First-principles data

1. C (Fd-3m), -2.4% uniaxial strain along [111]: GFN1-xTB (tight binding) energy relative to the unstrained cell 13.50 meV/atom, uniaxial stress, positive in tension -32.83 GPa
2. ordered BaZr0.5Ti0.5O3 (Fm-3m), -1.5% uniaxial strain along [111]: optB88-vdW energy relative to the unstrained cell 2.650 meV/atom, uniaxial stress, positive in tension -4.028 GPa
3. ordered In0.8Ga0.2As0.2Sb0.8 (Imm2), +2.4% biaxial strain in the (001) plane: PET-OMat-S (machine-learned potential) energy relative to the unstrained cell 6.430 meV/atom, mean in-plane stress, positive in tension 1.258 GPa
4. Zn2OS (I-42d), -1.2% biaxial strain in the (100) plane: r²SCAN energy relative to the unstrained cell 1.344 meV/atom, mean in-plane stress, positive in tension -1.229 GPa
5. ordered ZnS0.5Se0.5 (R3m), +2% biaxial strain in the (0001) plane: GGA-PBEsol energy relative to the unstrained cell 6.130 meV/atom, mean in-plane stress, positive in tension 2.717 GPa
6. Mg2GeO4 (Imma), +2% uniaxial strain along [001], other dimensions held: rigid-ion Morse (force field) energy relative to the unstrained cell 2.356 meV/atom, uniaxial stress, positive in tension 3.470 GPa
7. ordered HgSe0.8Te0.2 (R3m), +2.4% uniaxial strain along [0001], other dimensions held: r²SCAN+D3(BJ)-ATM energy relative to the unstrained cell 4.158 meV/atom, uniaxial stress, positive in tension 1.820 GPa
8. BaCaNi intermetallic (P2_1/m), +1% uniaxial strain along [100]: SevenNet-0 (machine-learned potential) (remark: doubtful: it relaxed to a cell whose proportions differ from the given one's by over 8%) energy relative to the unstrained cell 0.172 meV/atom, uniaxial stress, positive in tension 0.161 GPa
9. indium sulfide InS (Pnnm), -3.6% biaxial strain in the (100) plane: r²SCAN energy relative to the unstrained cell 13.64 meV/atom, mean in-plane stress, positive in tension -2.466 GPa
10. Ga2SeTe2 (Imm2), +1% biaxial strain in the (001) plane: MACE-MPA-0 (machine-learned potential) energy relative to the unstrained cell 1.049 meV/atom, mean in-plane stress, positive in tension 0.538 GPa
11. face-centered cubic Au, +3% uniaxial strain along [001]: GGA-PBEsol (remark: doubtful: the k-mesh, or the interpolation on it, may be too coarse) energy relative to the unstrained cell 0.959 meV/atom
12. barium zinc tungsten oxide Ba2ZnWO6 (Fm-3m), +3.6% biaxial strain in the (110) plane, other dimensions held: r²SCAN energy relative to the unstrained cell 32.50 meV/atom, mean in-plane stress, positive in tension 9.793 GPa
13. InGa2BP4 (R3m), -0.5% biaxial strain in the (0001) plane: GGA-PBEsol energy relative to the unstrained cell 0.538 meV/atom, mean in-plane stress, positive in tension -0.906 GPa
14. MgAg2Al2 intermetallic (C2/m), +3.6% biaxial strain in the (001) plane: GGA-PBEsol (remark: doubtful) energy relative to the unstrained cell 12.77 meV/atom
15. rock-salt SnSe (Fm-3m), -1.2% uniaxial strain along [110]: HSE energy relative to the unstrained cell 0.728 meV/atom, uniaxial stress, positive in tension -0.715 GPa
16. NaLaRuH6 (F-43m), +2.25% shear strain between [001] and [110]: GGA-PBEsol energy relative to the unstrained cell 0.564 meV/atom, shear stress 0.767 GPa
17. strontium lead sulfide SrPb3S4 (R-3m), +1% uniaxial strain along [1-100]: r²SCAN+rVV10 energy relative to the unstrained cell 0.540 meV/atom, uniaxial stress, positive in tension 0.654 GPa
18. Pb5SnS4Se2 (P-3m1), +2.4% biaxial strain in the (11-20) plane, other dimensions held: GGA-PBEsol energy relative to the unstrained cell 10.76 meV/atom, mean in-plane stress, positive in tension 2.726 GPa
19. calcium indium lead bromide CaIn2PbBr6 (R3), +3% uniaxial strain along [0001]: r²SCAN energy relative to the unstrained cell 0.973 meV/atom, uniaxial stress, positive in tension 0.291 GPa
20. magnesium telluride MgTe (R-3m), -3% uniaxial strain along [11-20], other dimensions held: r²SCAN+D4 energy relative to the unstrained cell 5.408 meV/atom, uniaxial stress, positive in tension -1.748 GPa
21. ordered PbSnSeTe0.5S0.5 (Cm), +1.6% uniaxial strain along [010]: r²SCAN energy relative to the unstrained cell 1.255 meV/atom, uniaxial stress, positive in tension 0.895 GPa
22. scandium gallium aluminum nitride ScGaAlN3 (P3m1), -0.5% uniaxial strain along [1-100]: GGA-PBEsol energy relative to the unstrained cell 0.318 meV/atom, uniaxial stress, positive in tension -1.944 GPa
23. O1-NiO2 (P-3m1), -0.75% uniaxial strain along [1-100]: rev-vdW-DF2 energy relative to the unstrained cell 0.561 meV/atom, uniaxial stress, positive in tension -2.301 GPa
24. yttrium selenide Y2Se3 (C2/m), -3% biaxial strain in the (001) plane: r²SCAN energy relative to the unstrained cell 16.28 meV/atom, mean in-plane stress, positive in tension -3.139 GPa
25. In3AlO6 (P-6m2), +1.6% uniaxial strain along [11-20], other dimensions held: r²SCAN energy relative to the unstrained cell 2.299 meV/atom, uniaxial stress, positive in tension 4.177 GPa
26. Al6PAs2Sb3 (P3m1), -0.75% biaxial strain in the (0001) plane: r²SCAN energy relative to the unstrained cell 1.347 meV/atom, mean in-plane stress, positive in tension -1.130 GPa
27. B8 AlAs, -2.4% biaxial strain in the (0001) plane: SCAN (remark: doubtful) energy relative to the unstrained cell 11.72 meV/atom
28. rubidium magnesium thallium fluoride RbMgTlF4 (I4mm), +2.4% biaxial strain in the (001) plane: r²SCAN energy relative to the unstrained cell 5.547 meV/atom, mean in-plane stress, positive in tension 2.165 GPa
29. 3R-WSe2 (R3m), -0.5% biaxial strain in the (0001) plane: PET-OMAD-S+D3(BJ) (machine-learned potential) energy relative to the unstrained cell 0.844 meV/atom, mean in-plane stress, positive in tension -1.390 GPa
30. magnesium oxide MgO (P4_2/mnm), -1.5% uniaxial strain along [110], other dimensions held: BLYP+D3 energy relative to the unstrained cell 1.537 meV/atom, uniaxial stress, positive in tension -2.574 GPa
31. cadmium zinc telluride Cd2ZnTe3 (P3m1), +1% biaxial strain in the (0001) plane: AM05 energy relative to the unstrained cell 1.462 meV/atom, mean in-plane stress, positive in tension 0.737 GPa
32. rubidium lithium tin chloride RbLiSnCl6 (P312), +0.8% biaxial strain in the (0001) plane: PET-OMat-S+D3(BJ) (machine-learned potential) energy relative to the unstrained cell 0.309 meV/atom, mean in-plane stress, positive in tension 0.210 GPa